DFT results

Calculations on Na3AgAu2F6 (C2/m) with SCAN0 (remark: doubtful: it includes the strain energy of another functional's geometry) yield a formation energy referenced to the C2/m phases of NaAgF2 and NaAuF2 of -15.86 meV atom⁻¹.